compound & system & theory & remark & result \\
\hline
amorphous HfSiO$_4$ & interstitial Ag ($\mathrm{Ag_{i}}$) & HSE & this method failed its lab check; a learned potential made the glass & standard deviation of the thermodynamic transition level ε(+1/0) with respect to the VBM, over sites 0.35 eV; standard deviation of the thermodynamic transition level ε(0/-1) with respect to the VBM, over sites 0.56 eV; standard deviation of the thermodynamic transition level ε(+1/-1) with respect to the VBM, over sites 0.45 eV \\
amorphous Al$_3$NO$_3$ & interstitial Ag ($\mathrm{Ag_{i}}$) & HSE & this method failed its lab check in oxides; a learned potential made the glass & standard deviation of the thermodynamic transition level ε(+1/0) with respect to the VBM, over sites 0.49 eV; standard deviation of the thermodynamic transition level ε(0/-1) with respect to the VBM, over sites 0.22 eV; standard deviation of the thermodynamic transition level ε(+1/-1) with respect to the VBM, over sites 0.33 eV \\
amorphous Si$_3$N$_4$ & Se substituting for Si ($\mathrm{Se_{Si}}$) & HSE & this method failed its lab check in oxides; a learned potential made the glass; the carrier often lies away from the defect & standard deviation of the thermodynamic transition level ε(+2/0) with respect to the VBM, over sites 0.34 eV \\
amorphous TiO$_2$ & interstitial Co ($\mathrm{Co_{i}}$) & HSE & this method failed its lab check; a learned potential made the glass; the carrier often lies away from the defect & standard deviation of the thermodynamic transition level ε(+4/+3) with respect to the VBM, over sites 0.32 eV; standard deviation of the thermodynamic transition level ε(+4/+2) with respect to the VBM, over sites 0.13 eV \\
amorphous ZrO$_2$ & Fe substituting for Zr ($\mathrm{Fe_{Zr}}$) & HSE & this method failed its lab check; a learned potential made the glass & standard deviation of the thermodynamic transition level ε(0/-1) with respect to the VBM, over sites 0.28 eV; standard deviation of the thermodynamic transition level ε(-1/-2) with respect to the VBM, over sites 0.27 eV \\